With r²SCAN, we obtain for SnZnBa [P63/mmc, No. 194] a bulk modulus B of 40 GPa.

Calculations on Al(IO3)3 [P63] with r²SCAN yield a bulk modulus B of 40 GPa.

With r²SCAN, we obtain for PbCa3Se4 [R-3m, No. 166] a bulk modulus B of 52 GPa.

With r²SCAN, we obtain for Na6WP4 [P63mc] a bulk modulus B of 32 GPa.